- SiO₂(101) (α-cristobalite) with a surface F density of 4.9 nm⁻², recoil ejection of O from the surface, one trajectory with 11.92 eV imparted along the outward normal to O lying 1.42 Å below the uppermost atom and held to the surface by 2 O-Si bonds, 1.63 nm² surface cell at 0 K: r2SCAN molecular dynamics magnetisation integrated within the O's atomic spheres at t = 92.49 fs 1.57 μB, magnetisation integrated within the O's atomic spheres at t = 128.42 fs 1.57 μB